First-principles data

crystal & symmetry & functional & result \\
\hline
Be4SeS3 & P-43m, #215 & r²SCAN+rVV10 & density 2.93 g/cm³; energy above competing phases 12 meV/atom; cohesive energy 4.59 eV/atom \\
Ba4SrH4(CN2)3 & P4/mbm, #127 & DFT (r2SCAN) & density 4.10 g/cm³; energy above competing phases 19 meV/atom; cohesive energy 4.77 eV/atom \\
LiRh3O6 & I41/amd, #141 & DFT (r2SCAN) & density 5.86 g/cm³; energy above competing phases 74 meV/atom; cohesive energy 4.57 eV/atom; states at Fermi level 0.41 per eV per atom \\
ScMgZrNb2Al5 & R-3m & DFT-PBEsol & density 4.57 g/cm³; energy above competing phases 55 meV/atom; states at Fermi level 0.52 per eV per atom \\